Computed values

According to DFT-r2SCAN, the (213̄0) surface of HfNbMn₃Al (space group P6₃mc) has a surface energy of 2.2 J/m².
According to DFT-r2SCAN, the (111) surface of polar orthorhombic ZrO₂ has a surface energy of 1.4 J/m². Experimentally, ZrO2 (amorphous) has a mean surface energy of 0.5 J/m² (surface in air, drop solution calorimetry).